formula	symmetry	case	functional	remark	result
Co2Cu	I4/mmm	(100) surface, 3.8 Å film	PBE	-	calculated band gap 0.00 eV
B1 MgO	-	Va(Mg)^{0} defect, 32-atom cell, O-rich	SCAN	doubtful: it includes the strain energy of another functional's geometry	ΔE_f 3.13 eV
Li2MgZrO4(100) surface	I-4m2, #119	6.3 Å film	r2SCAN+D3(BJ)-ATM	-	electron affinity χ 1.89 eV
TiSi	Cmmm, #65	H(i)^{0} defect, 32-atom cell, Ti-rich	PW91	doubtful: it includes the strain energy of another functional's geometry	ΔE_f 0.74 eV